At the r²SCAN level, AgAuF₂ (R3̄m, rhombohedral) shows a permittivity at 633 nm (ε1) of 6.4 and a permittivity at 633 nm (ε2) of 0.32.
At the r²SCAN level, Sc₅Pd₂As (I4/mcm, tetragonal) shows an electrons outside the atoms per formula unit of 0.28.
According to r²SCAN+rVV10, C₂₀H₈F₆O₆ (P1̄, triclinic) has an energy above hull of 408 meV/atom, a cohesive energy of 5.33 eV/atom and a density of 1.77 g/cm³.
According to r²SCAN, chlorate of potash (Pnma, orthorhombic) has a quadrupole coupling size (Cl) of 55.5 MHz and a highest NQR line (Cl) of 27.7 MHz.
According to r²SCAN+U, chromium antimonate (I4₁md, tetragonal) has a mean Bader charge (Cr) of 1.94 e, a mean Bader charge (Sb) of 3.10 e and a mean Bader charge (O) of -1.26 e.
At the r²SCAN level, YMg₄S₅ (I4/mmm, tetragonal) shows an electrons per atom (filled shells, Y 4d) of 2.3, an electrons per atom (filled shells, S 3p) of 5.3 and a band centre from the Fermi level (filled shells, S 3p) of -5.57 eV.
At the HSE level, Ba₃MnHf₂O₉ (P3̄m1, trigonal) shows a calculated band gap of 3.56 eV.
At the r²SCAN level, Ge2Nb2O7 (P21) shows an electrons per atom (filled shells, O 2p) of 4.8 and a band centre from the valence band top (filled shells, O 2p) of -3.72 eV.
According to r²SCAN, TlEuOs₂O₈ (C2/c, monoclinic) has a mean Bader basin volume (Tl) of 25.0 Å³, a mean Bader basin volume (Eu) of 15.3 Å³, a mean Bader basin volume (Os) of 10.3 Å³ and a mean Bader basin volume (O) of 12.5 Å³.
According to HSE, pentlandite-type Co₈PdS₈ has a calculated band gap of 0.00 eV.
According to r²SCAN, NbPd2Pt5 (I4/mmm) has a colour CIELAB (L*) of 84, a colour CIELAB (a*) of 1, a colour CIELAB (b*) of 3 and a colour CIELAB (C*) of 3.
According to r²SCAN, Heusler-type trimanganese silicide has a mean Bader charge (Mn) of 0.13 e and a mean Bader charge (Si) of -0.38 e.
At the r²SCAN+U+rVV10 level, MnSnGeCl₆ (P3̄1c, trigonal) shows an electron mass (in the ab plane) of 1.6 m_e and an electron mass (along c) of 0.82 m_e.
According to r²SCAN, Y₄Pd₁₅Sn (P4/mmm, tetragonal) has a mean interband ε2 from 800 to 2500 nm of 21.
According to r²SCAN, Ti₅VN₆ (C2/m, monoclinic) has a calculated band gap of 0.00 eV.
At the r²SCAN level, Zr3Pd4Bi2Sb2 (I-42m) shows a nearest neighbours (Pd–Sb) of 2.70 Å, a nearest neighbours (Zr–Pd) of 2.71 Å and a nearest neighbours (Pd–Bi) of 2.83 Å.